La2CuRuO6 (space group P21/c) was studied in r2SCAN, where its density equals 7.10 g/cm3, its decomposition energy (negative if stable) equals 9 meV atom⁻¹, its cohesive energy equals 5.92 eV atom⁻¹ and its DOS at E_F equals 0.13 per eV per atom.

Within r2SCAN+rVV10, Fe2Sr8As2S7 (space group C2/m, monoclinic) is found to have a largest site-resolved magnetic moment of 3.07 Bohr magnetons, a magnetic polarization J of 0.00 T, a magnitude of the spin polarisation P at the Fermi energy of 0.0 % and an energy gain of the FM state over the most stable alternative spin configuration of -186 meV per magnetic atom.